Simulation summary

ωB97X-D3(BJ) predicts that the reactant-side complex (gas-phase ligand exchange, TiH₂F₂ + AlH₃ → TiH₃F + AlH₂F) (spin multiplicity 1) has a Ti–F distance (bond broken in the reaction) of 1.75 Å, a Mayer bond order (MBO) of the Ti–F bond cleaved during the reaction of 0.99, an Al–H distance (bond broken in the reaction) of 1.73 Å, a Mayer bond order (MBO) of the Al–H bond cleaved during the reaction of 0.43, a Ti–H distance (bond formed in the reaction) of 1.80 Å and a Mayer bond order (MBO) of the Ti–H bond created during the reaction of 0.51.